First-principles data

wurtzite boron monophosphide (P63mc, No. 186), [11-20] axis strained uniaxially by -0.8% by DFT-PBEsol -> calculated bandgap 0.73 eV; vs experimental value: unstrained BP (sphalerite): band gap = 2.1 eV (298 K, approximate)
triclinic AgC2Se2O6F6 (P-1, No. 2) by HSE06+D3(BJ) -> calculated bandgap 0.00 eV
Th2NAsO (P3m1) by DFT-HSE06 -> calculated bandgap 1.52 eV
rock-salt InAs (Fm-3m), on the lattice of InP by HISS -> calculated bandgap 0.00 eV; vs experimental value: unstrained InAs (F-43m): band gap = 0.35 eV (298 K)